Calculated properties

* SrCaPBr (P4/mmm, tetragonal), neutral interstitial Br (Br(i)), 32 atoms per supercell: DFT-PBE theoretical largest energy gap near the Fermi level 0.615 eV, theoretical gap between the highest occupied and lowest unoccupied levels 0.000 eV
* Li3Al2 (R-3m), Fe substituting for Al, under +1% of biaxial strain in the (0001) plane ({111} on the underlying cubic axes), 1 in 14: DFT-PBEsol ΔE_sub 1.53 eV
* HfTiN2 (P4/mmm): DFT (r2SCAN) unit-cell edge length a 3.111 angstrom, unit cell dimension c 4.396 angstrom, ρ 9.928 g/cm³, mean nearest-neighbor separation 2.198 angstrom, minimum interatomic distance 2.198 angstrom
* YSc2InN4 (I-4m2, tetragonal), neutral vacancy on the N sublattice (VN) (next to 1 In, 3 Sc and 2 Y), 32-atom cell, μi = μi(pure element): DFT-PBE energy of formation 2.77 eV
* ordered Mg0.5Zn0.5Se (P3m1, trigonal), (11-20) facet, 10.2 Å slab: DFT-PBEsol E_surf 0.39 J m-2
* β-silicon nitride, (0001) facet, 7.3 Å slab: SCAN (remark: doubtful: it includes the strain energy of another functional's geometry) E_surf 3.03 J m-2 [experiment: Si3N4 (phase not stated): mean surface energy = 1.8 J/m² (clean powder surface)]
* GeSb2SeTe3, Cl atom occupying a Te lattice site (ClTe) (next to 3 Ge and 3 Sb) in a sheet, 1 out of 12: DFT-PBEsol (remark: doubtful: the moment doesn't fit the electron count, so bands are partly filled on this k-mesh) theoretical gap between the highest occupied and lowest unoccupied levels 0.000 eV
* RbAuO (I4/mmm), F substituting for O, 25% F: RPBE+D3 cell spin magnetic moment 1 Bohr magnetons, largest local magnetic moment (spin contribution) 0.181 Bohr magnetons